First-principles data

| Crystal | Symmetry | System | Functional | Remark | Work function Φ [eV] | experimental value |
|---|---|---|---|---|---|---|
| TiAu4 | #87 | (110) surface, 9.1 Å thick film | WC | - | 5.03 | - |
| molybdenum diselenide | #11 | atomically thin sheet, 2-layer | vdW-DF | doubtful: the result may have an error that comes from the set-up or the analysis | 5.21 | MoSe2 (phase not stated): work function 4.3 eV (exfoliated monolayer on graphene/SiC, in ambient air, n-type, Kelvin probe microscopy) |
| HfNb2TiC4 | #12 | (010) surface, 7.9 Å thick film | LDA | - | 4.06 | - |
| C49 TiSi2 | Cmcm | (100) surface, 5.3 Å film | r2SCAN | - | 4.34 | TiSi2 (Fddd): work function 3.95 eV |
| rock-salt TiN | Fm-3m | (001) surface, 14.7 Å film | PBE | - | 2.63 | TiN (Fm-3m): work function 3.74 eV (approximate value) |
| fcc cobalt | - | (111) surface, 10.0 Å thick film | PBEsol | - | 5.20 | Co (fcc, Fm-3m): work function 5 eV |
| InBiPBr | - | S substituting for Br in a sheet, under +2% of biaxial strain in its plane, 25% S | PBE | doubtful | 5.35 | - |
| MnP-type PtGe | Pnma | (100) surface, 8.6 Å film | PBE | - | 4.87 | - |
| ThCr2Si2-type BaRh2As2 | #139 | (101) surface, 11.5 Å thick film | r2SCAN | - | 4.06 | - |
| CoAg | - | film, in (11-20) orientation,, ~8 Å slab cut parallel to {110} of the cubic parent structure, with Pd occupying the outermost Ag sites | LDA | - | 4.83 | - |
| θ-Al2Cu | #140 | (101) surface, 5.6 Å thick film | PBEsol | - | 4.48 | - |
| O3-potassium chromium disulfide | - | (11-20) surface, 3.6 Å thick film | LDA | - | 3.23 | - |
| W2MoSi6 | #21 | (001) surface, 6.6 Å thick film | PBE | - | 4.25 | - |
| Cu2Al3 | #164 | (10-10) surface, 14.4 Å thick film | LDA | - | 4.80 | - |
| YGa2 | P6/mmm | (11-20) surface, 10.6 Å film | PBE | - | 4.28 | - |
| carbon | #69 | atomically thin sheet, 1-layer slab | PBE | - | 4.21 | C (graphene): work function 4.5 eV (monolayer, pristine, undoped) |
| iron carbide | - | film, in (100) orientation,, thickness ≈ 8 Å | PW91 | - | 4.19 | - |
| PtPdGeSi | #26 | (110) surface, 9.3 Å thick film | vdW-DF-C09 | - | 4.80 | - |
| NiAsP | Pca21 | (010) surface, 11.1 Å film | LDA | - | 4.77 | - |
| GeSSe | P3m1 | sheet, 2 layers | LDA | doubtful | 5.67 | - |
| rutile-type tungsten dioxide | - | (100) surface, 12.5 Å thick film | WC | - | 5.76 | WO2 (P21/c): work function 4.95 eV |
| niobium carbide | - | film, in (001) orientation,, approximately 11 Å thick, with Ti on the outermost Nb sites | PBE | - | 3.92 | - |
| W3S4Se2 | - | Sb substituting for Se in a sheet, 25% Sb-doped | PBE | doubtful | 5.68 | - |
| PtPdSi2 | P21/m | (010) surface, 3.6 Å film | rev-vdW-DF2 | - | 5.00 | - |